formula	symmetry	expt.	theory	electron band mass [m_e]
CaV2O4	R3m	-	r2SCAN+U	21.00
AgV3O8	P21/m	-	r2SCAN	2.70
Sm4HoN5	I4	-	r2SCAN	0.16
Bi2Se3	R-3c	Bi2Se3 (R-3m): electron mass = 0.155 m_e	r2SCAN+rVV10	0.25